{"formula": "10-cation-layer free-standing slab of F-43m zinc blende ZnO bounded by (110) faces", "case": "hkl for a 4.5 × 4.5 × 4.5 Å cell, 2×2 in-plane cell, +6 H₂O per face per 58 Å²", "xc": "r2SCAN on r2SCAN+rVV10 geometries", "remark": "not checked against measurements", "E − E(bulk P63mc wurtzite + free H₂O) at 0 K [meV per cation]": -105.8, "bulk energy of the source polymorph relative to wurtzite (P63mc) [meV per cation]": 17.6}